r²SCAN predicts that the rearranged defect that began as C on Mo's site in rhombohedral MoAl5 [R-3c] (remark: a host atom left its site as it relaxed; another form has nearly the same energy) has a relaxation volume (192-site supercell) of 6.3 Å³, a distance from the defect atom to the nearest Al atom of 1.99 Å and a distance from the C defect atom to the center of the site where it began of 1.70 Å.
HSE06 predicts that a substitutional Ca impurity at the Y site next to a substitutional Ge impurity at the Y site in cubic yttrium oxide [Ia-3] (ground-state structure at each charge state q) (remark: not checked against measurements) has a relaxation volume (charge 0) of -7.1 Å³, a slope of the formation energy with tensile biaxial strain in the (001) plane (charge 0, minimum over orientations) of 19 meV/%, a slope of the formation energy with tensile biaxial strain in the (001) plane (charge 0, maximum over orientations) of 99 meV/%, a slope of the formation energy with tensile strain under uniaxial stress along [110] (charge 0, minimum over orientations) of -13 meV/% and a slope of the formation energy with tensile strain under uniaxial stress along [110] (charge 0, maximum over orientations) of 42 meV/%.
HSE06 gives a substitutional Ga impurity at the Si site next to a substitutional S impurity at the O site in alpha-quartz silica [P3221] (ground-state structure at each charge state q) (remark: depends on the cell's size; not checked against measurements) a relaxation volume (charge +1, Fermi level at the valence band top) of -18.1 Å³, a relaxation volume (charge +1, Fermi level at the conduction band bottom) of -1.2 Å³, a slope of the formation energy with tensile biaxial strain in the (001) plane (charge +1, Fermi level at the valence band top) of 15 meV/%, a slope of the formation energy with tensile strain under uniaxial stress along [100] (charge +1, Fermi level at the valence band top, minimum over orientations) of -53 meV/% and a slope of the formation energy with tensile strain under uniaxial stress along [100] (charge +1, Fermi level at the valence band top, maximum over orientations) of 45 meV/%.
r²SCAN predicts that a substitutional La impurity at the Ca site next to a substitutional La impurity at the Ca site in cubic calcium fluoride (CaF2) [Fm-3m] (ground-state structure at each charge state q) (remark: the pair may not be bound; not checked against measurements) has a relaxation volume (charge +2, Fermi level at the valence band top) of 24.1 Å³, a relaxation volume (charge +2, Fermi level at the conduction band bottom) of 45.6 Å³, a slope of the formation energy with tensile biaxial strain in the (001) plane (charge +2, Fermi level at the valence band top, minimum over orientations) of -197 meV/%, a slope of the formation energy with tensile biaxial strain in the (001) plane (charge +2, Fermi level at the valence band top, maximum over orientations) of -192 meV/%, a slope of the formation energy with tensile strain under uniaxial stress along [110] (charge +2, Fermi level at the valence band top, minimum over orientations) of -54 meV/% and a slope of the formation energy with tensile strain under uniaxial stress along [110] (charge +2, Fermi level at the valence band top, maximum over orientations) of -51 meV/%.
HSE06 predicts that a substitutional Cl impurity at the O site next to a substitutional Nb impurity at the Zr site in baddeleyite (zirconia) (ground-state structure at each charge state q) (remark: not checked against measurements) has a relaxation volume (charge -1, Fermi level at the valence band top) of 5.2 Å³ and a relaxation volume (charge -1, Fermi level at the conduction band bottom) of 5.7 Å³.
r²SCAN predicts that interstitial Cr in Si2N2O [Cmc21] (in the lowest form on its migration path) (remark: not checked against measurements) has a relaxation volume (charge +1, Fermi level at the valence band top) of -2.4 Å³ and a relaxation volume (charge +1, Fermi level at the conduction band bottom) of 8.2 Å³.
DD-r2SCAN predicts that a substitutional Ca impurity at the La site next to a substitutional Hf impurity at the Al site in rhombohedral lanthanum aluminate (ground-state structure at each charge state q) (remark: rough, as the host's stress is far from linear; not checked against measurements) has a relaxation volume (charge +1, Fermi level at the valence band top) of 14.0 Å³ and a relaxation volume (charge +1, Fermi level at the conduction band bottom) of 12.6 Å³.
r²SCAN gives an O interstitial defect in trigonal Al3Pd2 [P-3m1] (with one Pd atom displaced off-site) a relaxation volume (180-site supercell) of 3.2 Å³, a distance from the defect atom to the nearest Al atom of 1.80 Å and a Bader charge of the O defect atom of -1.81 e.
r²SCAN predicts that a substitutional Be impurity at the In site next to a P-on-In antisite defect in zinc-blende indium phosphide (ground-state structure at each charge state q) has a relaxation volume (charge 0) of -35.9 Å³, a slope of the formation energy with tensile biaxial strain in the (001) plane (charge 0, minimum over orientations) of 133 meV/%, a slope of the formation energy with tensile biaxial strain in the (001) plane (charge 0, maximum over orientations) of 142 meV/%, a slope of the formation energy with tensile strain under uniaxial stress along [110] (charge 0, minimum over orientations) of 32 meV/% and a slope of the formation energy with tensile strain under uniaxial stress along [110] (charge 0, maximum over orientations) of 100 meV/%.
PBEsol predicts that N at a vacancy of Pt near Pt on Si's site in orthorhombic platinum silicide (PtSi) [Pnma] (remark: the crystal distorts easily, so it may depend on the cell; may depend on the cell's size) has a relaxation volume (192-site supercell) of -0.7 Å³, a distance from the defect atom to the nearest Si atom of 1.71 Å and a Bader charge of the N defect atom of -2.25 e.
r²SCAN predicts that a substitutional Mg impurity at the Si site next to a H interstitial defect in 4H-silicon carbide (ground-state structure at each charge state q) (remark: not checked against measurements) has a relaxation volume (charge +1, Fermi level at the valence band top) of 9.1 Å³, a relaxation volume (charge +1, Fermi level at the conduction band bottom) of 9.5 Å³, a slope of the formation energy with tensile biaxial strain in the (001) plane (charge +1, Fermi level at the valence band top) of -293 meV/%, a slope of the formation energy with tensile strain under uniaxial stress along [100] (charge +1, Fermi level at the valence band top, minimum over orientations) of -120 meV/% and a slope of the formation energy with tensile strain under uniaxial stress along [100] (charge +1, Fermi level at the valence band top, maximum over orientations) of -113 meV/%.
r²SCAN gives La on Hf's site next to N on O's site in HfZrO4 [Pc] (an ordered alloy, in its lowest form at each charge) (remark: not checked against measurements) a relaxation volume (charge 0) of 14.7 Å³, a slope of the formation energy with tensile biaxial strain in the (001) plane (charge 0) of -187 meV/% and a slope of the formation energy with tensile strain under uniaxial stress along [100] (charge 0) of -92 meV/%.
r²SCAN gives Ga on As's site next to a vacancy of As in zinc-blende GaAs [F-43m] (in its lowest form at each charge) a relaxation volume (charge +1, Fermi level at the valence band top) of 22.0 Å³, a relaxation volume (charge +1, Fermi level at the conduction band bottom) of 39.7 Å³, a slope of the formation energy with tensile biaxial strain in the (001) plane (charge +1, Fermi level at the valence band top, minimum over orientations) of -134 meV/%, a slope of the formation energy with tensile biaxial strain in the (001) plane (charge +1, Fermi level at the valence band top, maximum over orientations) of -72 meV/%, a slope of the formation energy with tensile strain under uniaxial stress along [110] (charge +1, Fermi level at the valence band top, minimum over orientations) of -69 meV/% and a slope of the formation energy with tensile strain under uniaxial stress along [110] (charge +1, Fermi level at the valence band top, maximum over orientations) of -9 meV/%.
r²SCAN predicts that an Ar interstitial defect in cubic tantalum carbide (TaC) [Fm-3m] (stablest site, Ar sits on C site and the ousted C moves off-lattice, Ar surrounded by 6 C and 6 Ta atoms, host C shifted off lattice sites) (remark: rough, from a coarse k-mesh) has a relaxation volume of 24.5 Å³.
DD-r2SCAN gives a substitutional N impurity at the O site next to a H interstitial defect in hafnon (hafnium silicate) (ground-state structure at each charge state q) (remark: not checked against measurements) a relaxation volume (charge +2, Fermi level at the valence band top) of 4.3 Å³, a relaxation volume (charge +2, Fermi level at the conduction band bottom) of 12.0 Å³, a slope of the formation energy with tensile biaxial strain in the (001) plane (charge +2, Fermi level at the valence band top) of -45 meV/%, a slope of the formation energy with tensile strain under uniaxial stress along [100] (charge +2, Fermi level at the valence band top, minimum over orientations) of -48 meV/% and a slope of the formation energy with tensile strain under uniaxial stress along [100] (charge +2, Fermi level at the valence band top, maximum over orientations) of 5 meV/%.
DD-r2SCAN gives N on O's site next to interstitial H in alpha-quartz GeO2 [P3121] (in its lowest form at each charge) (remark: not checked against measurements) a relaxation volume (charge 0) of 4.5 Å³, a slope of the formation energy with tensile biaxial strain in the (001) plane (charge 0) of -17 meV/%, a slope of the formation energy with tensile strain under uniaxial stress along [100] (charge 0, minimum over orientations) of -24 meV/% and a slope of the formation energy with tensile strain under uniaxial stress along [100] (charge 0, maximum over orientations) of 3 meV/%.
r²SCAN predicts that a substitutional F impurity at the O site next to a substitutional Sr impurity at the La site in hexagonal lanthanum oxide (ground-state structure at each charge state q) (remark: not checked against measurements) has a relaxation volume (charge 0) of 2.7 Å³, a slope of the formation energy with tensile biaxial strain in the (001) plane (charge 0) of -66 meV/%, a slope of the formation energy with tensile strain under uniaxial stress along [100] (charge 0, minimum over orientations) of -21 meV/% and a slope of the formation energy with tensile strain under uniaxial stress along [100] (charge 0, maximum over orientations) of -8 meV/%.
r²SCAN predicts that a substitutional C impurity at the Al site next to a substitutional Ge impurity at the Al site in sapphire (alumina) (ground-state structure at each charge state q) (remark: not checked against measurements) has a relaxation volume (charge 0) of 1.5 Å³, a slope of the formation energy with tensile biaxial strain in the (001) plane (charge 0) of 21 meV/% and a slope of the formation energy with tensile strain under uniaxial stress along [100] (charge 0) of 7 meV/%.
DD-r2SCAN gives In on Ge's site next to P on Ge's site in diamond-cubic Ge [Fd-3m] (in its lowest form at each charge) a relaxation volume (charge 0) of 6.5 Å³, a slope of the formation energy with tensile biaxial strain in the (001) plane (charge 0) of -39 meV/% and a slope of the formation energy with tensile strain under uniaxial stress along [110] (charge 0) of -19 meV/%.
DD-r2SCAN gives Mg on Hf's site next to Zr on Hf's site in HfO2 [Pca21] (in its lowest form at each charge) (remark: not checked against measurements) a relaxation volume (charge 0) of 3.0 Å³, a slope of the formation energy with tensile biaxial strain in the (001) plane (charge 0) of 19 meV/% and a slope of the formation energy with tensile strain under uniaxial stress along [100] (charge 0) of 56 meV/%.
HSE06 predicts that Fe on Ga's site next to interstitial H in beta-Ga2O3 [C2/m] (in its lowest form at each charge) (remark: not checked against measurements) has a relaxation volume (charge +1, Fermi level at the valence band top) of 4.6 Å³ and a relaxation volume (charge +1, Fermi level at the conduction band bottom) of 12.0 Å³.
DD-r2SCAN predicts that S on C's site next to interstitial H in C [Fd-3m] (in its lowest form at each charge) has a relaxation volume (charge +1, Fermi level at the valence band top) of 9.9 Å³, a relaxation volume (charge +1, Fermi level at the conduction band bottom) of 10.8 Å³, a slope of the formation energy with tensile biaxial strain in the (001) plane (charge +1, Fermi level at the valence band top) of -518 meV/%, a slope of the formation energy with tensile strain under uniaxial stress along [110] (charge +1, Fermi level at the valence band top, minimum over orientations) of -304 meV/% and a slope of the formation energy with tensile strain under uniaxial stress along [110] (charge +1, Fermi level at the valence band top, maximum over orientations) of -209 meV/%.
r²SCAN predicts that a Cl interstitial defect in cubic gold (Au) [Fm-3m] (most stable position, Cl coordination: 4 Au) (remark: rough, from a coarse k-mesh) has a relaxation volume of 32.8 Å³.
r²SCAN gives a Cl interstitial defect in gallium antimonide-I (most stable configuration on the diffusion path) (remark: a rival form or path lies close; not checked against measurements) a relaxation volume (charge -1, Fermi level at the valence band top) of 24.0 Å³ and a relaxation volume (charge -1, Fermi level at the conduction band bottom) of 1.4 Å³.
DD-r2SCAN gives a substitutional C impurity at the N site next to a substitutional S impurity at the N site in wurtzite aluminum nitride (ground-state structure at each charge state q) (remark: not checked against measurements) a relaxation volume (charge 0) of 15.9 Å³, a slope of the formation energy with tensile biaxial strain in the (001) plane (charge 0) of -353 meV/% and a slope of the formation energy with tensile strain under uniaxial stress along [100] (charge 0) of -126 meV/%.
HSE06 gives a substitutional Li impurity at the Ga site next to a H interstitial defect in wurtzite gallium nitride [P63mc] (ground-state structure at each charge state q) (remark: not checked against measurements) a relaxation volume (charge 0) of 4.9 Å³, a slope of the formation energy with tensile biaxial strain in the (001) plane (charge 0) of -84 meV/%, a slope of the formation energy with tensile strain under uniaxial stress along [100] (charge 0, minimum over orientations) of -51 meV/% and a slope of the formation energy with tensile strain under uniaxial stress along [100] (charge 0, maximum over orientations) of -17 meV/%.
r²SCAN gives a substitutional Zn impurity at the Sn site next to a missing O atom in cassiterite (tin dioxide) (ground-state structure at each charge state q) (remark: not checked against measurements) a relaxation volume (charge +2, Fermi level at the valence band top) of 1.9 Å³, a relaxation volume (charge +2, Fermi level at the conduction band bottom) of 19.0 Å³, a slope of the formation energy with tensile biaxial strain in the (001) plane (charge +2, Fermi level at the valence band top) of 50 meV/%, a slope of the formation energy with tensile strain under uniaxial stress along [100] (charge +2, Fermi level at the valence band top, minimum over orientations) of -21 meV/% and a slope of the formation energy with tensile strain under uniaxial stress along [100] (charge +2, Fermi level at the valence band top, maximum over orientations) of 41 meV/%.
r²SCAN predicts that Bi at a substitutional site next to Pt at a substitutional site in diamond cubic silicon [Fd-3m] (ground-state structure at each charge state q) (remark: the spin is unsure) has a relaxation volume (charge +1, Fermi level at the valence band top) of 14.8 Å³, a relaxation volume (charge +1, Fermi level at the conduction band bottom) of 12.0 Å³, a slope of the formation energy with tensile biaxial strain in the (001) plane (charge +1, Fermi level at the valence band top) of -114 meV/%, a slope of the formation energy with tensile strain under uniaxial stress along [110] (charge +1, Fermi level at the valence band top, minimum over orientations) of -113 meV/% and a slope of the formation energy with tensile strain under uniaxial stress along [110] (charge +1, Fermi level at the valence band top, maximum over orientations) of 6 meV/%.
r²SCAN predicts that diffusion of interstitial F in tetragonal Ta4N5 [I4/m] (on the way F takes a site of N and pushes that atom out, at the highest saddle for diffusion along [001], F next to 2 Ta and 2 N) (remark: rough, from a coarse k-mesh) has a relaxation volume of 18.0 Å³.
r²SCAN gives a C interstitial defect next to a missing Ru atom in orthorhombic Ru2Si [Pnma] (vacancy on the 4c Ru site whose nearest neighbor is Si at 2.44 Å, in a hole beside the vacant site) (remark: only metastable, as the same atoms are lower as a pair) a relaxation volume (192-site supercell) of 4.1 Å³, a distance from the defect atom to the nearest Si atom of 1.84 Å, a distance from the C defect atom to the center of the vacant site of 2.13 Å and a Bader charge of the C defect atom of -1.27 e.
PBEsol predicts that a substitutional Sc impurity at the In site next to a missing In atom in bixbyite indium oxide [Ia-3] (most stable configuration on the diffusion path) (remark: a rival form or path lies close; not checked against measurements) has a relaxation volume (charge -3, Fermi level at the valence band top) of 4.8 Å³ and a relaxation volume (charge -3, Fermi level at the conduction band bottom) of -11.1 Å³.
PBEsol predicts that a Cr interstitial defect in anatase titanium dioxide [I41/amd] (most stable configuration on the diffusion path) (remark: a rival form or path lies close; not checked against measurements) has a relaxation volume (charge +3, Fermi level at the valence band top) of 11.0 Å³ and a relaxation volume (charge +3, Fermi level at the conduction band bottom) of 7.4 Å³.